DFT results

(1 1 0) zinc-blende GaN surface, thickness t = 7.9 Å by MS2 -> IP 5.9 eV; vs lab value: GaN (P63mc): ionisation energy = 7.5 eV (p-type; sum of electron affinity and band gap)
(1 0 0) orthorhombic ordered ZnSe0.5S0.5 surface (Pmn2_1, orthorhombic), thickness t = 3.9 Å by PBE+U -> IP 6.3 eV
WS2 (tungsten sulfide), neutral missing S atom (v_S) in a sheet, supercell of 36 atoms at an in-plane biaxial strain of +1.2% by DFT-PBE -> IP 5.6 eV
3R-MoSe2, 2D form, 3 ML by vdW-DF-C09 (remark: doubtful) -> IP 5.2 eV